Calculated properties

[r²SCAN] LuScAu2O6 [P2/m], +4.5% biaxial strain in the (100) plane: energy relative to the unstrained cell = 56.22 meV/atom, mean in-plane stress, positive in tension = 13.87 GPa